Simulation summary

Within LDA, Cu2MgSiSe2Te2 (C2) is found to have a mean atomic volume of 24.0 A^3/atom.
Within PBEsol, YScGe2 (Amm2) is found to have a mean atomic volume of 20.4 A^3/atom.
NbVMo2 (Fm-3m) was studied in PET-OMAD-S (machine-learned potential), where its mean atomic volume equals 15.2 A^3/atom.
Within PBEsol, Mg2CuAlSe4 (I-42m) is found to have a mean atomic volume of 23.6 A^3/atom.